First-principles data

rev-vdW-DF2 gives SnO [Pmn21, No. 31] an E − E(Cmce) of -39.27 meV atom⁻¹.

WC gives Bi-V (remark: doubtful: it includes the strain energy of another functional's geometry) an E − E(Cmce) of 48.44 meV atom⁻¹.

DFT-LDA gives Ga [I-43d, No. 220] (remark: doubtful: it includes the strain energy of another functional's geometry) an E − E(Cmce) of 32.72 meV atom⁻¹.

r²SCAN gives CoSi2 [P6/mmm] (remark: doubtful: it includes the strain energy of another functional's geometry) an E − E(Cmce) of 828.6 meV atom⁻¹.

PET-OMat-S (machine-learned potential) predicts that BiSn [Pm-3m, No. 221] has an E − E(Cmce) of 73.44 meV atom⁻¹.

DFT-LDA gives simple cubic As (remark: doubtful: it includes the strain energy of another functional's geometry) an E − E(Cmce) of 18.56 meV atom⁻¹.

GGA-PBE predicts that ZrTe2 [Pa-3, No. 205] (remark: doubtful: it includes the strain energy of another functional's geometry) has an E − E(Cmce) of 277.0 meV atom⁻¹.